Calculated properties

Q: What does r2SCAN+rVV10 give for CsVCl3 in Pm-3m?
A: The magnetic moment is 0.0 μB/atom.

Q: What does r2SCAN+U give for spinel Cr2MgO4?
A: The spin polarisation of a current along its best direction is 0.0 %, the largest altermagnetic splitting is 0.00 eV, the mean altermagnetic splitting is 0.000 eV and the lead of the best altermagnetic order over the best other is -1.7 meV per magnetic atom.